Compound  Symmetry  Functional  Heat of formation [eV per atom]  observed
hexagonal Nd3MnAlS7  P63, hexagonal  r2SCAN meta-GGA  -1.97  -
monoclinic CuAlSeS  Cc, monoclinic  r2SCAN meta-GGA  -0.86  -
triclinic CrTa2F12  P-1, triclinic  r2SCAN+U+rVV10  -3.33  -
orthorhombic YScS3  Pnma, orthorhombic  r2SCAN meta-GGA  -2.30  -
monoclinic BiRuS  P21/c, monoclinic  r2SCAN meta-GGA  -0.36  -
pyrochlore Sm2Zr2O7  -  r2SCAN meta-GGA  -3.77  formation enthalpy -4130 kJ/mol (298 K)
CuMn2InSe4  I-42m  r2SCAN+rVV10  -0.72  -
perovskite KMgH3  -  r2SCAN meta-GGA  -0.36  -
orthorhombic HgCd2Te2Se  Cmc21, orthorhombic  r2SCAN+rVV10  -0.43  -
rhombohedral SrLa3Mn3CrO12  R3, rhombohedral  r2SCAN+U  -2.95  -
glaserite-type Rb3NaRu2O8  -  r2SCAN meta-GGA  -1.47  -
tetragonal Ag2HgSnS4  I-42m, tetragonal  r2SCAN+rVV10  -0.29  -
triclinic K2SnSe3  P-1, triclinic  r2SCAN+rVV10  -1.04  -
β-LiGaO2  -  r2SCAN meta-GGA  -2.22  -
T′-Nd2CuO4  I4/mmm  r2SCAN meta-GGA  -2.83  -
monoclinic Ca4HoO(BO3)3  Cm, monoclinic  r2SCAN meta-GGA  -3.24  -
tetragonal SrMn2P2  I4/mmm, tetragonal  r2SCAN meta-GGA  -1.00  -
monoclinic CaLaAl3O7  P21, monoclinic  r2SCAN meta-GGA  -3.44  -
orthorhombic WO3  P212121, orthorhombic  r2SCAN meta-GGA  -2.31  WO3 (yellow, P21/c): formation enthalpy -200.8 kcal/mol (298 K)
KTaB2O6  Pmn21  r2SCAN meta-GGA  -2.77  -
monoclinic Cu2CdGeTe2S2  C2, monoclinic  r2SCAN meta-GGA  -0.34  -
orthorhombic BaZn2O3  Immm, orthorhombic  r2SCAN meta-GGA  -2.03  -
Ni4TiGeO8  F-43m  r2SCAN+U  -1.85  -
tetragonal KCoO2  P4/nmm, tetragonal  r2SCAN+U  -1.44  -
Cd2Sn2SbP3  C2  r2SCAN+rVV10  -0.11  -
triclinic InVO(PO4)  P-1, triclinic  r2SCAN+U  -2.38  -
monoclinic NbOI3  C2, monoclinic  r2SCAN+rVV10  -1.21  -
monoclinic Sr8PtSi2O14  C2, monoclinic  r2SCAN meta-GGA  -2.94  -
stannite CuZn2InS4  -  r2SCAN meta-GGA  -0.81  -
orthorhombic U(BH4)4  Cmcm, orthorhombic  r2SCAN+rVV10  -0.18  -
cubic NaTl2MoF6  Fm-3m, cubic  r2SCAN+U  -2.56  -
rhombohedral CrVO3  R3c, rhombohedral  r2SCAN+U  -2.44  -